Computed values

formula  space group  case  method  mean electron mass [m_e]
HfZrO4  Pmmn, no. 59  +2% (001) biaxial strain, out-of-plane dimension fixed  vdW-DF-cx  0.88
SrAl2TiO6  P4/mmm, no. 123  -  DFT (r2SCAN)  0.98